Q: What does rev-vdW-DF2 give for tetragonal NbO$_{5}$P?
A: The calculated band gap is 3.4 eV.

Task: estimate the DFT (r2SCAN) result for PtBaGe (P$\bar{6}$m2).
Answer: largest atomic moment 0.04 μB, magnetisation 0.03 T and size of the spin polarisation at Fermi level 20 %